Task: estimate the hybrid DFT (HSE06) result for Nb3CN2 (Cm) (remark: doubtful: it includes the strain energy of another functional's geometry).
Answer: enthalpy of formation -0.95 eV atom⁻¹

Q: What does DFT (LDA) give for TiSiC2 (P-4m2) (remark: doubtful: it includes the strain energy of another functional's geometry)?
A: The enthalpy of formation is -0.08 eV atom⁻¹.

Task: estimate the DFT (PBEsol) result for TiNiGe (Pnma, #62).
Answer: enthalpy of formation -0.75 eV atom⁻¹

Task: estimate the SCAN result for Pd<sub>2</sub>Ag<sub>2</sub>Zn (I4/mmm, #139) (remark: doubtful: it includes the strain energy of another functional's geometry).
Answer: enthalpy of formation -0.30 eV atom⁻¹

Q: What does DFT (r2SCAN) give for ordered CsK<sub>0.5</sub>Rb<sub>0.5</sub>Se (P-4m2, #115)?
A: The enthalpy of formation is -1.26 eV atom⁻¹.

Q: What does SevenNet-l3i5 (machine-learned potential) give for LaAlCN<sub>2</sub>O<sub>2</sub> (P3m1, #156)?
A: The enthalpy of formation is -1.56 eV atom⁻¹.

Q: What does hybrid DFT (HSE06) give for Hf<sub>2</sub>Ru<sub>6</sub>B (Fm-3m, #225)?
A: The enthalpy of formation is -0.51 eV atom⁻¹.

Q: What does rVV10 give for MgWSe4 (C2/c)?
A: The enthalpy of formation is -0.43 eV atom⁻¹.

Task: estimate the DFT (PBEsol) result for Cs2CdSnI6 (Fm-3m).
Answer: enthalpy of formation -1.14 eV atom⁻¹

Task: estimate the DFT (PBEsol) result for V<sub>8</sub>Pd (I4/mmm, #139).
Answer: enthalpy of formation -0.10 eV atom⁻¹

Task: estimate the DFT (r2SCAN) result for beta-vanadium pentoxide (remark: doubtful: it includes the strain energy of another functional's geometry).
Answer: enthalpy of formation -2.45 eV atom⁻¹
Experiment gives V2O5 (Pmmn) a formation enthalpy of -373 kcal/mol (298 K).

Q: What does hybrid DFT (HSE06) give for MgScNi (I4mm, #107)?
A: The enthalpy of formation is -0.27 eV atom⁻¹.

Q: What does DFT (r2SCAN) give for WNbS3Te (P3m1) (remark: doubtful: it includes the strain energy of another functional's geometry)?
A: The enthalpy of formation is -0.83 eV atom⁻¹.

Q: What does DFT (LDA) give for HfVSe<sub>4</sub> (P2/m, #10)?
A: The enthalpy of formation is -0.96 eV atom⁻¹.

Task: estimate the hybrid DFT (HSE06) result for Zr<sub>2</sub>Ti<sub>2</sub>CoIrSi<sub>4</sub> (C222, #21).
Answer: enthalpy of formation -0.78 eV atom⁻¹

Task: estimate the DFT (LDA) result for Sc<sub>2</sub>O<sub>2</sub>S (scandium oxysulfide) (P-3m1, #164).
Answer: enthalpy of formation -3.40 eV atom⁻¹
In the lab, Sc2O2S (hexagonal, P63/mmc) shows a formation enthalpy of -1828 kJ/mol (298 K).

Task: estimate the BEEF-vdW result for Ta<sub>2</sub>As (P-62m, #189).
Answer: enthalpy of formation -0.23 eV atom⁻¹

Task: estimate the MACE-MPA-0 (machine-learned potential) result for Sc4RhPd3 (P4/mmm).
Answer: enthalpy of formation -0.93 eV atom⁻¹

Task: estimate the SCAN result for CoSi2 (P4/mmm) (remark: doubtful: it includes the strain energy of another functional's geometry).
Answer: enthalpy of formation -0.28 eV atom⁻¹
Measurements on CoSi2 (Fm-3m) find a formation enthalpy of -24.6 kcal/mol (298 K).

Task: estimate the SevenNet-0 (machine-learned potential) result for CuTiF<sub>6</sub> (copper(II) hexafluorotitanate) (Fm-3m, #225).
Answer: enthalpy of formation -2.64 eV atom⁻¹

Task: estimate the DFT (PBEsol) result for LaCuS<sub>2</sub> (R-3m, #166).
Answer: enthalpy of formation -1.30 eV atom⁻¹

Task: estimate the vdW-DF-C09 result for TiVMoTe<sub>6</sub> (Cm, #8).
Answer: enthalpy of formation -0.39 eV atom⁻¹

Task: estimate the MACE-MPA-0 (machine-learned potential) result for Ba6HfO8 (Fm-3m).
Answer: enthalpy of formation -2.86 eV atom⁻¹

Task: estimate the hybrid DFT (HSE06) result for ordered Ga<sub>0.25</sub>Al<sub>0.75</sub>P<sub>0.75</sub>As<sub>0.25</sub> (Pm, #6).
Answer: enthalpy of formation -0.64 eV atom⁻¹

Task: estimate the DFT (PBEsol) result for Ag<sub>2</sub>ScBSe<sub>4</sub> (I-4, #82).
Answer: enthalpy of formation -0.48 eV atom⁻¹

Q: What does MS-B86bl give for Cs<sub>2</sub>Y<sub>2</sub>CaMgSe<sub>6</sub> (Amm2, #38) (remark: doubtful: it includes the strain energy of another functional's geometry)?
A: The enthalpy of formation is -1.65 eV atom⁻¹.

Q: What does r2SCAN+SOC give for RaAl2H6 (R3m)?
A: The enthalpy of formation is -0.08 eV atom⁻¹.

Task: estimate the RPA@r2SCAN result for WCu (P4/mmm).
Answer: enthalpy of formation 0.41 eV atom⁻¹

Task: estimate the DFT (PBEsol) result for La<sub>2</sub>Pt<sub>2</sub>Hg (Immm, #71).
Answer: enthalpy of formation -0.91 eV atom⁻¹

Task: estimate the hybrid DFT (HSE06) result for ordered LiIn<sub>0.5</sub>Ga<sub>0.5</sub>Te<sub>2</sub> (I-4, #82).
Answer: enthalpy of formation -0.76 eV atom⁻¹

Q: What does DFT (r2SCAN) give for Cs3VO2S2 (Imm2) (remark: doubtful: it relaxed to a cell whose proportions differ from the given one's by over 8%)?
A: The enthalpy of formation is -1.88 eV atom⁻¹.

Task: estimate the DFT (LDA) result for LaScNi<sub>2</sub>Sn<sub>2</sub> (P-3m1, #164).
Answer: enthalpy of formation -0.71 eV atom⁻¹